First-principles data

MoReS₂Se₂ (space group Pm) by r2SCAN+D3(BJ) -> lattice constant a 5.614 Å, lattice constant b 3.204 Å, lattice constant c 6.612 Å, density 7.305 g/cm³, mean distance to the nearest neighbour 2.420 Å, β of the conventional cell 105.5 °
MgTiTa₂O₈ (space group C2) by r2SCAN -> lattice constant a 6.604 Å, lattice constant b 10.52 Å, lattice constant c 4.844 Å
CeIrSn (space group P-62m), Ag_Ir (next to 3 Ce and 6 Sn), 1 in 9 by PBEsol -> lattice constant a 7.419 Å, lattice constant c 4.052 Å, mean distance from the doped site to its 9 nearest neighbours 2.917 Å, change in volume per atom 1.290 %
Nb₂AlC MAX phase, Fe_Al, 25% Fe by r2SCAN -> lattice constant a 3.104 Å, lattice constant c 13.76 Å, mean distance from the doped site to its 12 nearest neighbours 2.912 Å, change in volume per atom -1.293 %
Sr₂HfTe₄ (space group Pbam) by HSE06 -> lattice constant a 8.238 Å, lattice constant b 13.40 Å, lattice constant c 4.439 Å, density 5.856 g/cm³, mean distance to the nearest neighbour 2.996 Å, shortest distance between two atoms 2.851 Å
Ba₃CaGe₂O₈ (space group P-3m1) by HSE06 -> lattice constant a 5.907 Å, lattice constant c 7.477 Å
K2Al2O3F2 (space group C2/m), Ga substituting for Al, 25% Ga by HSE06 -> lattice constant a 11.39 Å, lattice constant b 8.235 Å, lattice constant c 6.190 Å, mean distance from the doped site to its 4 nearest neighbours 1.816 Å, change in volume per atom 1.935 %
Cd5SSe2Te2 (space group Cm), Sb substituting for Se (site 1 of 2), 1 in 6 by r2SCAN -> lattice constant a 14.76 Å, lattice constant b 4.420 Å, lattice constant c 10.87 Å, mean distance from the doped site to its 4 nearest neighbours 2.753 Å, change in volume per atom 1.197 %